{"formula": "ZnO in the flat-layer P6_3/mmc-type hexagonal structure (planarity imposed), 4.17% of cation sites occupied by Cd", "case": "stress-free, one quasi-random Zn46Cd2O48 cell", "xc": "r2SCAN+rVV10", "cell volume normalised by the number of cation sites [Å³]": 22.72, "c/a": 1.302}
{"formula": "InGaZnO₄ (amorphous, quench rate = 270 K/ps)", "case": "O atom (bonded to 1 In, 2 Ga and 1 Zn; to 1 In, 1 Ga and 1 Zn without the defect; 2.36 Å from the defect) at an O vacancy holding two H (charge +2; as one H on metal and a hydroxyl; the missing O was bonded to 2 In, 1 Ga and 1 Zn; nearest metals Ga at 1.7 Å, Zn at 2.2 Å, In at 2.3 Å, In at 2.3 Å and In at 3.7 Å)", "xc": "r2SCAN", "remark": "such values missed their lab check; a learned potential made the glass; the sign means little, as η is near 1", "¹⁷O quadrupolar coupling constant C_Q [MHz]": 1.31, "quadrupole asymmetry parameter η": 0.99}
{"formula": "gas-phase AlCl₃···Al(CH₃)₃ adduct formed prior to ligand exchange to Al(CH₃)Cl₂ and Al(CH₃)₂Cl", "case": "singlet", "xc": "ωB97X-D3(BJ)", "distance between the Al and Cl atoms that become bonded in the reaction [Å]": 5.07, "MBO of the Al–Cl bond that forms in the reaction": 0.00}
{"formula": "H_i in a-In-Ga-Zn-O (In:Ga:Zn = 3:1:1)", "case": "charge +1, as a hydroxyl whose O is bonded to Zn at 1.98 Å, In at 2.12 Å, In at 2.58 Å, with the next O 1.74 Å from H", "xc": "r2SCAN", "remark": "a learned potential made the glass; this method's wavenumbers just missed their lab check", "harmonic O-H stretching frequency [cm⁻¹]": 3168, "bond length d(O-H) [Å]": 0.992, "q_Bader(H) [e]": 0.61}